Simulation summary

Task: estimate the GGA-PBE result for Heusler ScPd₂Ga.
Answer: computed band gap 0.00 eV

Task: estimate the HSE result for bismuth chloride (BiCl₃) (Pnma, orthorhombic).
Answer: computed band gap 4.29 eV

Q: What does HSE give for indium zirconium iodide (In₂ZrI₆) (P2₁/c, monoclinic)?
A: The computed band gap is 1.86 eV.

Task: estimate the HSE06+D3 result for defect chalcopyrite ZnIn₂Te₄.
Answer: computed band gap 1.83 eV
As measured, it has a band gap of 1.4 eV (indirect, photoconductivity).